formula & case & theory & remark & (+2/0) charge transition level above the VBM of orthorhombic HfO₂ [eV] \\
\hline
O vacancy near the o-HfO₂(100)/a-SiO₂ interface & 5.7 Å from interface 1 in a-SiO₂, coordinated by 2 Si & HISS & one site in one model; includes a wider rearrangement of the stack; the same calculation in HSE06 missed its lab check & 3.06 \\